DFT results

crystal	symmetry	system	method	remark	surface energy per unit area [J m-2]
Pd2AuGa2	P4/mbm, tetragonal	(100) face, 10.7 Å slab	HSE03+SOC	doubtful: it includes the strain energy of another functional's geometry	1.38
BaCaCdAsBi	Cmc21, orthorhombic	(100) face, 6.8 Å slab	PET-OMAD-S (machine-learned potential)	-	0.67
V8Cr	I4/mmm	(100) surface, 4.4 Å film	HSE06 hybrid DFT	doubtful: it includes the strain energy of another functional's geometry	2.64
CaLaNiCu	Amm2, orthorhombic	(110) face, 7.1 Å slab	r2SCAN meta-GGA	-	0.82
Rb2NaIrBr6	P-3m1	(10-10) surface, 12.7 Å film	r2SCAN meta-GGA	-	0.11
VIrCoAl	F-43m	(110) surface, 4.2 Å film	SevenNet-0 (machine-learned potential)	-	1.96
CoPtNiAl	R3m	(11-20) surface, 8.1 Å film	MACE-MPA-0 (machine-learned potential)	-	1.68
Sc3Cu	Pnma, orthorhombic	(010) face, 8.7 Å slab	vdW-DF-cx	doubtful: it includes the strain energy of another functional's geometry	1.79